First-principles data

According to GGA-PBEsol, SnTl$_2$HgI$_4$ (#12) has a Voigt–Reuss–Hill shear modulus of 7.29 GPa, a polycrystalline Young's modulus (Hill) of 19.17 GPa and a Poisson's ratio (Hill) of 0.314.

According to GGA-PBEsol, MoCrSr$_4$O$_8$ (#65) (remark: doubtful) has a Voigt–Reuss–Hill shear modulus of 70.07 GPa, a polycrystalline Young's modulus (Hill) of 180.0 GPa, a highest Gamma-point phonon wavenumber of the calculated cell of 781.8 cm⁻¹, a formation energy referenced to the I4/mmm phases of Sr$_2$MoO$_4$ and Sr$_2$CrO$_4$ of -40.45 meV atom⁻¹, a Poisson's ratio (Hill) of 0.285 and an aggregate compressional wave velocity V$_P$ of 6.441 km/s.

According to PET-MAD-S 1.6 (machine-learned potential), W$_2$VGeSi$_5$ (#42) has a Voigt–Reuss–Hill shear modulus of 161.6 GPa, a polycrystalline Young's modulus (Hill) of 376.1 GPa, a Poisson's ratio (Hill) of 0.163, an aggregate compressional wave velocity V$_P$ of 6.782 km/s, an isotropic aggregate V$_S$ of 4.302 km/s and a Debye temperature derived from elastic moduli of 593.9 K.

According to PET-OMat-S (machine-learned potential), Fe2Co3Si3 (Amm2) has a Voigt–Reuss–Hill shear modulus of 91.08 GPa, a polycrystalline Young's modulus (Hill) of 238.2 GPa, a highest Gamma-point phonon wavenumber of the calculated cell of 431.4 cm⁻¹, a Poisson's ratio (Hill) of 0.307, an aggregate compressional wave velocity V$_P$ of 6.744 km/s and an isotropic aggregate V$_S$ of 3.556 km/s.

According to PET-OMat-S (machine-learned potential), Al$_4$Cu$_2$Ni$_3$Pt (#156) has a Voigt–Reuss–Hill shear modulus of 44.70 GPa, a polycrystalline Young's modulus (Hill) of 121.0 GPa, an elastic stiffness coefficient c$_{11}$ of 200.3 GPa, an elastic stiffness coefficient c$_{12}$ of 123.3 GPa, an elastic stiffness coefficient c$_{13}$ of 83.96 GPa and an elastic stiffness coefficient c$_{33}$ of 262.9 GPa.

At the GGA-PBEsol level, CuSbSe (Pnma) shows a Voigt–Reuss–Hill shear modulus of 21.31 GPa, a polycrystalline Young's modulus (Hill) of 57.18 GPa, a Poisson's ratio (Hill) of 0.341, an aggregate compressional wave velocity V$_P$ of 3.823 km/s, an isotropic aggregate V$_S$ of 1.877 km/s and a Debye temperature derived from elastic moduli of 217.0 K.

According to GGA-PBEsol, rock-salt CaSe (#225) has a Voigt–Reuss–Hill shear modulus of 34.70 GPa, a polycrystalline Young's modulus (Hill) of 85.19 GPa, an elastic stiffness coefficient c$_{11}$ of 118.6 GPa, an elastic stiffness coefficient c$_{12}$ of 18.85 GPa, an elastic stiffness coefficient c$_{44}$ of 27.12 GPa and a Poisson's ratio (Hill) of 0.228.

At the MACE-MPA-0 (machine-learned potential) level, ZnHf$_5$ (#123) shows a Voigt–Reuss–Hill shear modulus of 40.51 GPa, a polycrystalline Young's modulus (Hill) of 108.6 GPa, an elastic stiffness coefficient c$_{11}$ of 168.7 GPa, an elastic stiffness coefficient c$_{12}$ of 67.67 GPa, an elastic stiffness coefficient c$_{13}$ of 103.4 GPa and an elastic stiffness coefficient c$_{33}$ of 131.6 GPa.

At the PET-OMAD-S+D3(BJ) (machine-learned potential) level, ordered In$_{0.5}$Ga$_{1.5}$Te$_5$ (#8) shows a Voigt–Reuss–Hill shear modulus of 15.68 GPa, a polycrystalline Young's modulus (Hill) of 40.24 GPa, a highest Gamma-point phonon wavenumber of the calculated cell of 239.9 cm⁻¹, a formation energy referenced to the Cmc21 phases of Ga$_2$Te$_5$ and In$_2$Te$_5$ of 6.165 meV atom⁻¹ and a Poisson's ratio (Hill) of 0.283.

At the MACE-MPA-0 (machine-learned potential) level, AuCu2Zn (Pmm2) shows a Voigt–Reuss–Hill shear modulus of 34.77 GPa, a polycrystalline Young's modulus (Hill) of 95.18 GPa, a Poisson's ratio (Hill) of 0.369, an aggregate compressional wave velocity V$_P$ of 3.816 km/s, an isotropic aggregate V$_S$ of 1.740 km/s and a Debye temperature derived from elastic moduli of 241.8 K.

At the r²SCAN+D3(BJ) level, 1T-PtS2 (P-3m1) shows a Voigt–Reuss–Hill shear modulus of 36.49 GPa, a polycrystalline Young's modulus (Hill) of 88.34 GPa, an elastic stiffness coefficient c$_{11}$ of 215.0 GPa, an elastic stiffness coefficient c$_{12}$ of 63.83 GPa, an elastic stiffness coefficient c$_{13}$ of 27.13 GPa and an elastic stiffness coefficient c$_{33}$ of 24.94 GPa.

According to PET-OMAD-S (machine-learned potential), Hf3ZnP (Cmcm) has a Voigt–Reuss–Hill shear modulus of 52.67 GPa, a polycrystalline Young's modulus (Hill) of 137.9 GPa, a highest Gamma-point phonon wavenumber of the calculated cell of 443.4 cm⁻¹, a Poisson's ratio (Hill) of 0.310, an aggregate compressional wave velocity V$_P$ of 4.123 km/s and an isotropic aggregate V$_S$ of 2.165 km/s.

At the PET-OMat-S (machine-learned potential) level, ordered Ba$_{0.5}$Sr$_{0.25}$Ca$_{0.25}$ (#99) shows a Voigt–Reuss–Hill shear modulus of 4.67 GPa, a polycrystalline Young's modulus (Hill) of 12.08 GPa, an elastic stiffness coefficient c$_{11}$ of 12.43 GPa, an elastic stiffness coefficient c$_{12}$ of 11.20 GPa, an elastic stiffness coefficient c$_{13}$ of 7.60 GPa and an elastic stiffness coefficient c$_{33}$ of 11.25 GPa.

At the EAM (force field) level, Ni$_2$PdPt$_2$Fe$_5$ (#99) shows a Voigt–Reuss–Hill shear modulus of 44.01 GPa, a polycrystalline Young's modulus (Hill) of 121.7 GPa, an elastic stiffness coefficient c$_{11}$ of 242.4 GPa, an elastic stiffness coefficient c$_{12}$ of 121.2 GPa, an elastic stiffness coefficient c$_{13}$ of 167.8 GPa and an elastic stiffness coefficient c$_{33}$ of 172.5 GPa.

According to HSE, AgNaC$_2$ (#123) has a Voigt–Reuss–Hill shear modulus of 18.95 GPa, a polycrystalline Young's modulus (Hill) of 48.74 GPa, an elastic stiffness coefficient c$_{11}$ of 40.82 GPa, an elastic stiffness coefficient c$_{12}$ of 10.53 GPa, an elastic stiffness coefficient c$_{13}$ of 3.21 GPa and an elastic stiffness coefficient c$_{33}$ of 348.4 GPa.

At the PET-OMat-S (machine-learned potential) level, Zn$_6$CuHf$_2$ (#164) shows a Voigt–Reuss–Hill shear modulus of 25.48 GPa, a polycrystalline Young's modulus (Hill) of 70.57 GPa, an elastic stiffness coefficient c$_{11}$ of 154.5 GPa, an elastic stiffness coefficient c$_{12}$ of 73.64 GPa, an elastic stiffness coefficient c$_{13}$ of 84.57 GPa and an elastic stiffness coefficient c$_{33}$ of 126.0 GPa.